Simulation summary

V5NbTa8 (Pm, monoclinic)
functional: PET-OMat-S (machine-learned potential)
ΔEf: 0.04 eV atom⁻¹

wolframite-type nickel molybdate, substitutional bismuth on the molybdenum site (BiMo), 1 in 8
functional: PBEsol+DMFT
remark: not the ground state
largest long-lived d-shell local moment in the paramagnetic state: 1.805 Bohr magnetons
largest instantaneous d-electron local moment: 1.867 Bohr magnetons

SnSi6C (Cm), (010) surface, 7.3 Å film
functional: LDA
remark: doubtful
E_vac − EF: 4.68 eV

Ta14SiGe (Cmmm, orthorhombic)
functional: r²SCAN
cell volume per atom: 17.7 Å^3/atom

MnTiSrBaSe6 (P3m1, trigonal)
functional: PET-OMat-S (machine-learned potential)
ΔEf: -1.25 eV atom⁻¹

Ga3BP4 (P-4m2, tetragonal)
functional: r²SCAN
cell parameter a: 3.670 angstrom
lattice constant c: 10.65 angstrom

LiK2As (Cmcm, orthorhombic), neutral arsenic vacancy (VAs), 32-atom cell, from the pure elements
functional: r²SCAN
remark: doubtful
E_f: 3.68 eV

shortite Ca2Na2C3O9, substitutional chlorine on the oxygen site (ClO) (site 3 of 4), 11.1% Cl
functional: HSE06
cell parameter a: 5.051 angstrom
unit cell dimension b: 12.82 angstrom
lattice constant c: 7.724 angstrom
average distance from the dopant atom to the nearest neighboring atom: 2.705 angstrom
relative change in volume per atom: 22.43 %

Ba2Mg6Ga3 (P31m), Si substituting for Ga, 1 in 9
functional: v2-sregTM
density of states N(E) averaged over approximately EF ± 0.4 eV: 0.631 states/eV per atom

AlCsTe2 (I4/mcm, tetragonal), (101) surface, 13.9 Å film
functional: PBEsol
CBM depth below vacuum: 2.51 eV

BeSr3N2O (P4/mmm, tetragonal), (110) surface, 13.2 Å film
functional: HISS
ionisation energy: 3.54 eV

BiIn2Se (C2/m, monoclinic)
functional: PET-MAD-S 1.6 (machine-learned potential)
bulk elastic modulus: 57 GPa